{"formula": "Na2LiMnAs2", "sg": "Ibam", "xc": "r²SCAN", "calculated band gap [eV]": 0.0}